DFT (r2SCAN) run on Ti3Cu2Al2 in I4mm, Pt substituting for Cu (site 2 of 2), 25% Pt finished: lattice constant a = 2.901 Å, mean dopant-site bond length (CN = 12) = 2.741 Å, ΔV/V (per-atom volumes) = 1.670 %
DFT (PBEsol) run on monoclinic Zn₄TeSSe₂ in No. 8 finished: harmonic mean of the directional hole effective masses = 0.225 m0, Voigt–Reuss–Hill shear modulus = 28.41 GPa, isotropic Young's modulus in the Voigt–Reuss–Hill (VRH) scheme = 74.06 GPa, highest Γ-point phonon frequency of the simulation cell = 299.6 1/cm, ΔE_mix vs. Cm Zn₂SSe and Cm Zn₂TeSe = 20.82 meV atom⁻¹
DFT (LDA) run on Hf3CoRu2B3 in Amm2 finished: mean atomic volume = 12.0 Å^3/atom
PBE+D3(BJ) run on CdHfCl6 in R3, sheet, 1 layer finished: ionization potential (IP) = 7.96 eV